Compound, Case, Functional, Remark, "Forward barrier Ea,fwd, referenced to the adsorbed reactant [eV]"
elementary step Al(acac)(CH3)* → Al(CH3)* + acac* on Rh(100), acac: acetylacetonate, r2SCAN+rVV10//rev-vdW-DF2, the same calculation in rev-vdW-DF2 missed its lab check, 1.24